Q: What does r2SCAN give for a Ti atom (bonded to 5 N at 1.98 to 2.47 Å, 1 O at 2.02 Å and 1 F at 2.05 Å; bonded to the added F; 0.3 Å outside the electrode's outer plane) at interstitial F (2.1 Å into the monoclinic ZrO2(010) from the electrode's outer plane) in a stack of TiN(001)/m-ZrO2(010)/TiN(001) stack with 5.5 extra O atoms per nm² (remark: one small model of the interface; includes a wider rearrangement of the stack)?
A: The Bader charge of Ti (ground state) is 2.10 e.

Q: What does PBEsol give for the band of the N-C stretch of CH2 bonded to C and N (mixed with the N-C stretch of CH3 bonded to N; C-C stretch of CH3 bonded to C; the 2nd highest in wavenumber of 3 such; one mode per cell) at the reacting site before the step O-H* + O-Hf(NEtMe)3* → (O)2Hf(NEtMe)2* + HNEtMe (earlier: Hf(NEtMe)4 binds at O-H and loses NEtMe as HNEtMe) on amorphous SiO2 with 4.1 OH per nm² (1.5 nm² cell) (remark: not checked against measurements; one small patch, and a learned potential made the glass)?
A: The infrared intensity (per cell, field normal to the surface) is 2.1 km/mol.

Q: What does r2SCAN+rVV10 give for the band of the bend of SiH bonded to three Si (8 modes per cell) beside the reacting site before the step BCl3(g) → BCl2* + Cl* (at two bonded surface atoms (bare Si and bare Si)) on Si(110) with adsorbed H covering the rest of the surface (1.3 nm² cell) (remark: not checked against measurements)?
A: The infrared intensity (per cell, field normal to the surface) is 4.6 km/mol.

Task: estimate the PW6B95-D3(BJ)//ωB97X-D3(BJ) result for the product complex of the gas-phase protolysis Ru(C2H5)Cp(CO)2 + CH3SH → Ru(C2H5)(CH3S)(CO)2 + CpH (singlet) (remark: not checked against measurements).
Answer: enthalpy at 298 K relative to the separated reactants 67.5 kJ/mol

Task: estimate the r2SCAN+rVV10 result for a ZrSSe (Se-Zr-S from the bottom) on SnS2 bilayer in AbC AbC stacking (sites lettered from the bottom, anions in capitals, strained to a common lattice) (remark: not checked against measurements).
Answer: interlayer spacing between the facing atomic planes 3.044 Å, electrostatic potential step (vacuum above minus below) 53.7 mV, interlayer shear mode of rigid layers 19.3 cm-1, interlayer breathing mode of rigid layers 33.1 cm-1 and electron transfer from the lower layer to the upper -1.17 ×10¹² cm⁻²

Q: What does optB88-vdW//rev-vdW-DF2 give for the reaction Mo((CH3)3CN)2(N(CH3)2)2* → Mo((CH3)3CN)2(N(CH3)2)* + N(CH3)2* on Mo(321) precovered with 9.0 NH per nm² (1.67 nm² cell) (remark: the same calculation in rev-vdW-DF2 missed its lab check on clean surfaces' barriers; the layer rearranges into a higher form than its reference, and a lower one may exist; the search may have missed a lower arrangement of the layer)?
A: The energy of the transition state less that on the clean surface, both relative to the gas is 2.34 eV.

Task: estimate the r2SCAN result for Zn2SnO4 (P4122):W_Zn 12.5%, 3.1×10²¹ cm⁻³ (periodic array of neutral dopants, site beside 6 O, at the undoped r2SCAN lattice, site symmetry 2, no spin-orbit coupling) (remark: not checked against measurements).
Answer: shift on doping of the lowest level into which the conduction band edge splits (majority spin) -0.193 eV, spectral weight of the lowest level into which the conduction band edge splits (majority spin) 84 %, shift on doping of the second-lowest level into which the conduction band edge splits (majority spin) 0.165 eV and spectral weight of the second-lowest level into which the conduction band edge splits (majority spin) 14 %

Q: What does r2SCAN give for a Zn atom (bonded to 4 O; 3.44 Å from the defect) at interstitial H (charge +1; as a hydroxyl; nearest metals In at 2.4 Å, In at 2.6 Å, Ga at 3.0 Å, In at 3.1 Å and In at 3.3 Å) in a-In–Ga–Zn–O with cation ratio In:Ga:Zn = 3:2:1 (remark: such values missed their lab check; a learned potential made the glass)?
A: The quadrupole coupling C_Q of ⁶⁷Zn is -18.0 MHz and the field-gradient asymmetry η is 0.85.